Calculated properties

With DFT-LDA, we obtain for InAl3P2Sb2 (space group #42) (remark: doubtful: it includes the strain energy of another functional's geometry) a ΔE_mix vs. P-4m2 In2PSb and P-4m2 Al2PSb of -0.122 meV atom⁻¹.
With GGA-PBE, we obtain for Ga5AlIn2N2As6 (space group #8) an average nearest-neighbor distance for gallium atoms of 2.175 Å and an average nearest-neighbor distance for aluminum atoms of 1.904 Å.
Calculations on a (11-20)-oriented AlInCTe surface (space group #160) (slab thickness = 3.6 Å) with PBE+D4 yield a calculated E_g of 0.97 eV.
Calculations on a (001)-oriented AlGaS3 surface (space group #12) (slab thickness = 6.8 Å) with PBE+D3 (remark: doubtful: it includes the strain energy of another functional's geometry) yield an E_surf of 0.76 J/m².